r2SCAN+rVV10 gives the reconstructed fluorinated wurtzite ZnO(10-10) surface bearing F, after adsorption of 1.5 HF molecules per nm² (cell area 1.34 nm²) (remark: a rebuilt layer, which a real surface needn't reach; from a provisional projection) a F-Zn ICOHP (avg.), added F attached to 2 Zn of -1.78 eV and an average F–Zn ICOBI of added F atoms coordinated to 2 Zn of 0.20.